DFT results

crystal	symmetry	system	method	remark	theoretical energy gap [eV]
tetragonal Mn2Zr2CGe2	I4/mmm, tetragonal	(100) surface, 5.7 Å thick film	HSE03	-	0.0
tetragonal Ag2HgGeTe4	I-42m, tetragonal	(100) surface, 6.3 Å thick film	HSE12s	-	1.6
tetragonal Ti2RhSi2 (titanium rhodium silicide)	P4/mbm, tetragonal	(100) surface, 12.2 Å thick film	r²SCAN	-	0.0
Co3Pt4Ni2 intermetallic	-	thin (100)-oriented layer, ≈8-Å-thick layer with the outermost Pt substituted by Al, indices in the ordered crystal's lattice basis	HSE	-	0.0
monoclinic Mg2Hg2SeS3	Pm, monoclinic	-	PBEsol+D3	-	0.9
Pd7GaAs2	I4/mmm	-	GGA-PBEsol	-	0.0
monoclinic Ta2W3S8Se2	Cm, monoclinic	2D sheet, 1-layer slab	DFT-LDA	-	0.2
rhombohedral MoW3O6 (molybdenum tungsten oxide)	R3, rhombohedral	-	HSE	-	0.0
rhombohedral Sc2PAs	R-3m, rhombohedral	-	GGA-PBEsol	-	0.0
Ti2PtAgAl2	P-6m2	-	HSE03	-	0.0
tetragonal AuCu2 intermetallic	I4/mmm, tetragonal	(110) surface, 4.3 Å thick film	HSE	-	0.0
orthorhombic K5Na3O4 (potassium sodium oxide)	Imm2, orthorhombic	-	evGW@r²SCAN	-	2.8
tetragonal Hf4RuRh3 intermetallic	I4/mmm, tetragonal	-	HSE	-	0.0
orthorhombic Cu4Zn2SnGeSe8	Amm2, orthorhombic	-	WC	-	0.0
ScCr6Ge6	P6/mmm	(10-11) surface, 3.8 Å film	HSE	-	0.0
FeOs3In12	Amm2	-	HSE	-	0.8
AuAsTe	-	thin (010)-oriented layer, ≈8-Å-thick layer with the outermost As substituted by P, indices in the ordered crystal's lattice basis	GGA-PBEsol	-	0.0
monoclinic Ba2CaB2Se6	C2/m, monoclinic	-	HSE	-	2.6
TiRu3Al2 intermetallic	-	thin (010)-oriented layer, approximately 13 Å thick, {110} in cubic notation, with silver replacing the outermost aluminum	WC	-	0.0
K2CuO2 (potassium copper oxide)	-	thin (110)-oriented layer, film thickness ~11 Å, plane indexed on the ordered lattice	GGA-PBEsol	-	0.0
orthorhombic AgCu2BiSe4 (silver copper bismuth selenide)	Fmm2, orthorhombic	-	HSE	-	0.0
rhombohedral CsCeS2 (cesium cerium sulfide)	R-3m, rhombohedral	-	r²SCAN	doubtful: so small a gap may close between the k-points	0.0
orthorhombic AgSbS	Pnma, orthorhombic	(100) surface, 12.3 Å thick film	HSE12s+SOC	-	0.9
orthorhombic Ti3MoC3 (titanium molybdenum carbide)	Cmcm, orthorhombic	(001) surface, 4.3 Å thick film	DFT-LDA	-	0.0